Simulation summary

- α-cristobalite SiO2(101) at a hydroxyl coverage of 4.9 nm⁻² (one OH per silanol Si), reaction La-O-H* + SiH(NMe2)3 → La-O-SiH(NMe2)2* + HNMe2 (next cycle's ligand exchange; following O-H* + LaCp3 → O-La(C5H5)2* + CpH and then O-La(C5H5)2* + H2O → O-La(C5H5)(OH)* + CpH and then O-La(C5H5)(OH)* + H2O → O-La(OH)2* + CpH; the grafted La is bonded to two O and two OH of the surface), lateral cell size 1.63 nm²: HSE06-D3(BJ)//r²SCAN+rVV10 (remark: r2SCAN+rVV10 missed its lab check on barriers; a higher saddle may lie on the way; the by-product is still bonded; the reference surface relaxed to a lower form; the starting fragment isn't quite the equation's) transition-state energy relative to the adsorbed products 0.69 eV, effective barrier with desorption included (largest climb from any state to a later one along the reaction path) 0.59 eV
- Si2N2O (space group Cmc21), P on Si's site next to P on Si's site, charge 0, C1 symmetry, local vibrational mode: the highest of 2, mainly a stretch of N-P: r2SCAN fraction of the mode's kinetic energy on one N atom 1.53 Å from the defect P atom 0.73, proportion of the vibrational mode's kinetic energy localised on the phosphorus of the defect 0.18
- glassy GeS2, one Ne atom, energetically preferred site in one glass model, centered 3.21 Å from the nearest atom of the unperturbed network, closest approach Ne–S at 3.21 Å, guest at rest: r²SCAN+rVV10 (remark: a learned potential made the glass) rigid-host harmonic ω_max of the guest 70 cm⁻¹, 2nd highest harmonic vibrational wavenumber of the guest in the rigid glass 60 cm⁻¹, 3rd highest harmonic frequency of the guest (host atoms fixed) 40 cm⁻¹
- a single Zn adatom on Cu(110): r²SCAN+rVV10 (remark: this method missed its lab check on metal adatoms) energy change on adsorbing an isolated atom on the surface (negative if bound) -1.939 eV
- SiClOCH(CH3)2(ads) → SiOCH(CH3)2(ads) + Cl(ads) on Ti5Si3(0001) with mixed Si/Ti termination: harmonic transition-state theory on rev-vdW-DF2 (remark: this method missed its lab check on barriers; the program warned about an electronic state; the barrier may be far too high, as the top wasn't joined to the reactant; no saddle, as the path falls straight to the products) log10 k_fwd (s⁻¹) at 200 °C 3.5, log10 k_fwd (s⁻¹) at 300 °C 5.2, log10 k_fwd (s⁻¹) at 400 °C 6.4, 300 °C reverse rate constant per site at unit coverages, log10(k/s⁻¹) -2.2
- P42/nmc tetragonal ZrO2 containing 6.25% lanthanum and 3.12% molybdenum on the metal sites, stress-free, Zr29La2MoO64 SQS supercell, one configuration: PBEsol (remark: the same calculation in r2SCAN+rVV10 missed its lab check) energy above the polar orthorhombic phase (Pca2_1) -13.6 meV per formula unit
- product complex of the gas-phase protolysis Nb((CH3)3CN)(N(CH3)2)3 + HI → Nb((CH3)3CN)(N(CH3)2)2I + HN(CH3)2, S = 0: PW6B95-D3(BJ)//ωB97X-D3(BJ) (remark: not checked against measurements) ΔH(298 K) relative to separated reactants -158.5 kJ mol⁻¹
- a-Hf0.5Zr0.5O2/a-SiO2 interface with a nearby oxygen vacancy, at a depth of 1.2 Å in amorphous Hf0.5Zr0.5O2 from interface 1: TASK (remark: one site in one model; a metastable level in HSE06; a nearby site is lower; a lower state of another sort isn't counted; a lower structure may be missing; the same calculation in HSE06 missed its lab check) Et − Ev (+2/+1), a-Hf0.5Zr0.5O2 3.79 eV